Computed values

* post-reactive complex for PtF6 + AlH3 → PtHF5 + AlH2F (ligand exchange, gas phase), triplet state: ωB97X-D3(BJ) platinum–fluorine distance for the bond that the reaction cleaves 3.99 Å, Mayer bond order of the Pt–F bond broken in the reaction 0.00, aluminum–hydrogen distance for the bond that the reaction cleaves 4.26 Å, Mayer bond order of the Al–H bond broken in the reaction 0.00, Pt–H distance (bond formed in the reaction) 1.51 Å, Mayer bond order of the Pt–H bond formed in the reaction 0.91
* post-reactive complex for PtF6 + Al(CH3)3 → Pt(CH3)F5 + Al(CH3)2F (ligand exchange, gas phase), triplet state: ωB97X-D3(BJ) platinum–fluorine distance for the bond that the reaction cleaves 3.94 Å, Mayer bond order of the Pt–F bond broken in the reaction 0.00, aluminum–carbon distance for the bond that the reaction cleaves 3.48 Å, Mayer bond order of the Al–C bond broken in the reaction 0.00, Pt–C distance (bond formed in the reaction) 2.04 Å, Mayer bond order of the Pt–C bond formed in the reaction 0.94
* gaseous PtF⁺, triplet, cation of: platinum monofluoride: ωB97X-D3(BJ) (remark: a ground state's spin is unsure) interatomic distance d(Pt-F) 1.827 Å